DFT results

Crystal; Symmetry; Case; Method; Result; experiment
InGaMgSe4; R3m; -; r2SCAN; volume 25.9 Å3/atom; -
Rh2CuAl4; R-3m; -; r2SCAN; volume 14.4 Å3/atom; -
ScInS₂; #194; +1% equibiaxial strain in (101̄0), other strain components zero; HSE06; "average nearest-neighbor distance 2.740 Å; shortest In–neighbor distance in the first coordination shell 3.179 Å; longest In bond length in the first coordination shell 3.197 Å"; -
Pt₄Al; #87; -; LAK; electronic DOS in a window of about ±0.2 eV centered on the Fermi energy 0.999 states/eV per atom; -
cubic CaTiO3; Pm-3m; -; r2SCAN; "lattice constant a 3.858 Å; volumetric mass density 3.930 g/cm³; average nearest-neighbor distance 2.089 Å"; "a = 3.897 Å (cubic perovskite, high-temperature phase, above about 1400 C); CaTiO3 (perovskite, orthorhombic, Pnma): density 4.01 g/cm³"
C₂N₄O₄Se₃; #15; -; r²SCAN+D3(BJ); volume 16.0 Å3/atom; -
K₂PdH₆; #225; -; HSE06; heat of formation -0.28 eV atom⁻¹; -
Y4PdAu2Zn; R-3m; -; PBEsol; "electronic DOS in a window of about ±0.2 eV centered on the Fermi energy 0.607 states/eV per atom; Hill-averaged shear modulus GH 34.26 GPa; VRH Young's modulus 91.19 GPa; elastic modulus C11 137.0 GPa; elastic modulus C12 69.88 GPa; elastic modulus C13 63.24 GPa"; -